Simulation summary

near-interfacial V_O defect with one Cl atom added, a-Al₂O₃ on a-SiO₂, 1.2 Å into the amorphous Al2O3 from interface 1 | HSE (remark: one site in one model; a metastable level; includes a wider rearrangement of the stack; this method missed its lab check) | thermodynamic charge-state transition energy (0/-1) measured from the valence band top of amorphous Al₂O₃ 4.38 eV